| Formula | Case | Method | Result |
|---|---|---|---|
| Al- and Cl-doped o-ZrO₂ (Pca2₁), Al on 3.12% of cation sites and Cl on 1.56% of anion sites | zero pressure, single Zr₃₁AlO₆₃Cl SQS realization, uniform (no nucleation or domain walls) switching via Pbcm with through-plane O displacement past the cations | r2SCAN+rVV10 | V‡ per cation site 33.15 Å^3; theoretical band gap (at the transition state) 4.27 eV |
| polar orthorhombic (Pca21) ZrO2 with N on 1.56% of the anion sites and F on 1.56% of the anion sites | stress-free, Zr32O62NF cell, uniform polarization reversal with oxygen crossing the cation planes, through Pbcm | r2SCAN+rVV10 | V‡ per cation site 33.20 Å^3; theoretical band gap (at the transition state) 4.09 eV |
| polar orthorhombic (Pca21) HfO2 with Sr on 6.25% of the cation sites and Mo on 6.25% of the cation sites | stress-free, one quasi-random Hf28Sr2Mo2O64 cell | r2SCAN+rVV10 | cell volume divided by the number of cation sites 33.68 Å^3; mean polar displacement of the anions from their fluorite sites 0.274 Å |
| (Mg, Ti) co-doped layered hexagonal GaN with 16.7% Mg and 16.7% Ti on the cation sites, layers held flat | in-plane lattice fixed to that of wurtzite (0001) at +2% biaxial strain, one Ga₃₂Mg₈Ti₈N₄₈ special quasirandom structure | r2SCAN+rVV10 | cell volume divided by the number of cation sites 21.87 Å^3; c/a ratio 1.414; σin-plane, mean (+ tensile, − compressive) -11.1 GPa |
| ZrO₂ in the polar orthorhombic Pca2_1 phase | +3% biaxially strained (101) film, homogeneous polarization reversal, O ions traversing the metal planes, Pbcm path | r2SCAN+rVV10 | V‡ per cation site 34.66 Å^3; theoretical band gap (at the transition state) 4.40 eV |